First-principles data

Calculations on Ag₂GeS₂Te (space group Imm2, orthorhombic) with r2SCAN (remark: without LO-TO splitting) yield a highest zone-center phonon frequency of 393 cm⁻¹.

Calculations on 2H-AuAlO₂ (space group P6₃/mmc, hexagonal) with PBEsol yield a shear modulus (Hill average) of 75.84 GPa, a Young's modulus (Hill average) of 201.1 GPa, an elastic constant C11 of 316.9 GPa, an elastic constant C12 of 100.6 GPa and an elastic constant C13 of 106.6 GPa.